adsorbate-free W(110) against model SiOCH (methylated a-SiO₂, 2.8 Si-bound CH₃ and 1.4 OH per square nanometre), initial uptake of bis(ethylcyclopentadienyl)ruthenium after the inhibitor aniline (100 Pa; a full layer wherever it stays), precursor at 10 Pa by transition-state theory on optB88-vdW//r2SCAN+rVV10 (no better than guessing on published processes) (remark: r2SCAN+rVV10 missed its lab check on sticking probabilities; first steps on ideal surfaces, not a film's selectivity; one patch of a glass that a learned potential made; the slab may have a lower form; this approach missed its lab check on selectivity; uptake on SiOCH is rough; uptake on W(110) may be too high) → base-10 logarithm of the uptake rate on W(110) relative to SiOCH at 250 °C 14.6, base-10 logarithm of the uptake rate on W(110) relative to SiOCH at 350 °C 11.8